First-principles data

Within DD-r²SCANH with spin-orbit coupling, RuSeS [P2_13] is found to have a DD-r²SCANH direct–fundamental gap difference Eg,dir − Eg of 0.31 eV.
ilmenite-type ZnTiO3 was studied in DD-r²SCANH with spin-orbit coupling, where its DD-r²SCANH direct–fundamental gap difference Eg,dir − Eg equals 0.02 eV.
Cu2CdGeSeS3 [Cm] was studied in DD-r²SCANH with spin-orbit coupling, where its DD-r²SCANH direct–fundamental gap difference Eg,dir − Eg equals 0.00 eV.
Within DD-r²SCANH with spin-orbit coupling, K2Sn2Se5 [C2/c] is found to have a DD-r²SCANH direct–fundamental gap difference Eg,dir − Eg of 0.13 eV.
Within DD-r²SCANH with spin-orbit coupling, CdHfO3 [Pnma] is found to have a DD-r²SCANH direct–fundamental gap difference Eg,dir − Eg of 0.00 eV.
Within DD-r²SCANH with spin-orbit coupling, Cu2Al2Se3S [C2] is found to have a DD-r²SCANH direct–fundamental gap difference Eg,dir − Eg of 0.00 eV.
Within DD-r²SCANH with spin-orbit coupling, Ga2TeS2 [I4_1md] is found to have a DD-r²SCANH direct–fundamental gap difference Eg,dir − Eg of 0.03 eV.
CuGaSnSe4 [I-4] was studied in DD-r²SCANH with spin-orbit coupling, where its DD-r²SCANH direct–fundamental gap difference Eg,dir − Eg equals 0.00 eV.
Within DD-r²SCANH with spin-orbit coupling, Na3GaSe3 [P2_1/c] is found to have a DD-r²SCANH direct–fundamental gap difference Eg,dir − Eg of 0.00 eV.
BaGe7P10 [P1] was studied in DD-r²SCANH with spin-orbit coupling, where its DD-r²SCANH direct–fundamental gap difference Eg,dir − Eg equals 0.23 eV.
Within DD-r²SCANH with spin-orbit coupling, pucherite (BiVO4) is found to have a DD-r²SCANH direct–fundamental gap difference Eg,dir − Eg of 0.00 eV.
Within DD-r²SCANH with spin-orbit coupling, NaNbS2 [P6_3/mmc] is found to have a DD-r²SCANH direct–fundamental gap difference Eg,dir − Eg of 0.63 eV.
Ag2ZnSnSeS3 [Cm] was studied in DD-r²SCANH with spin-orbit coupling, where its DD-r²SCANH direct–fundamental gap difference Eg,dir − Eg equals 0.00 eV.
Y2P4O13 [C2/c] was studied in DD-r²SCANH with spin-orbit coupling, where its DD-r²SCANH direct–fundamental gap difference Eg,dir − Eg equals 0.00 eV.
Within DD-r²SCANH with spin-orbit coupling, Mg2Hg2CdSe5 [I-4m2] is found to have a DD-r²SCANH direct–fundamental gap difference Eg,dir − Eg of 0.00 eV.
Ag3CuS2 [I4_1/a] was studied in DD-r²SCANH with spin-orbit coupling, where its DD-r²SCANH direct–fundamental gap difference Eg,dir − Eg equals 0.00 eV.
Within DD-r²SCANH with spin-orbit coupling, GeSe2 [Fdd2] is found to have a DD-r²SCANH direct–fundamental gap difference Eg,dir − Eg of 0.03 eV.
Cu4SnP10 [R3m] was studied in DD-r²SCANH with spin-orbit coupling, where its DD-r²SCANH direct–fundamental gap difference Eg,dir − Eg equals 0.40 eV.
Within DD-r²SCANH with spin-orbit coupling, HfSeS [P3m1] is found to have a DD-r²SCANH direct–fundamental gap difference Eg,dir − Eg of 0.91 eV.
Cu2HgSiS4 [Pmn21] was studied in DD-r²SCANH with spin-orbit coupling, where its DD-r²SCANH direct–fundamental gap difference Eg,dir − Eg equals 0.00 eV.
SrCa3O4 [Pm-3m] was studied in DD-r²SCANH with spin-orbit coupling, where its DD-r²SCANH direct–fundamental gap difference Eg,dir − Eg equals 0.00 eV.
Within DD-r²SCANH with spin-orbit coupling, Ca2PbO4 [Pbam] is found to have a DD-r²SCANH direct–fundamental gap difference Eg,dir − Eg of 0.30 eV.
ZnBeTe2 [P-4m2] was studied in DD-r²SCANH with spin-orbit coupling, where its DD-r²SCANH direct–fundamental gap difference Eg,dir − Eg equals 0.30 eV.
Pb2Ti3O8 [C2/m] was studied in DD-r²SCANH with spin-orbit coupling, where its DD-r²SCANH direct–fundamental gap difference Eg,dir − Eg equals 0.23 eV.
K2ZnGeO4 [Pca21] was studied in DD-r²SCANH with spin-orbit coupling, where its DD-r²SCANH direct–fundamental gap difference Eg,dir − Eg equals 0.02 eV.
Within DD-r²SCANH with spin-orbit coupling, MgSb2O4 [P4_2/mbc] is found to have a DD-r²SCANH direct–fundamental gap difference Eg,dir − Eg of 0.00 eV.
Within DD-r²SCANH with spin-orbit coupling, Cu2Ga2Se3S [C2] is found to have a DD-r²SCANH direct–fundamental gap difference Eg,dir − Eg of 0.00 eV.
MgCdGe2As4 [I-4] was studied in DD-r²SCANH with spin-orbit coupling, where its DD-r²SCANH direct–fundamental gap difference Eg,dir − Eg equals 0.00 eV.
AgCuS [Cmcm] was studied in DD-r²SCANH with spin-orbit coupling, where its DD-r²SCANH direct–fundamental gap difference Eg,dir − Eg equals 0.00 eV.
Rh2UO6 [P42/mnm] was studied in DD-r²SCANH with spin-orbit coupling, where its DD-r²SCANH direct–fundamental gap difference Eg,dir − Eg equals 0.07 eV.
stannite Cu2ZnSiTe4 was studied in DD-r²SCANH with spin-orbit coupling, where its DD-r²SCANH direct–fundamental gap difference Eg,dir − Eg equals 0.05 eV.
monoclinic GeAs [C2/m] was studied in DD-r²SCANH with spin-orbit coupling, where its DD-r²SCANH direct–fundamental gap difference Eg,dir − Eg equals 0.00 eV.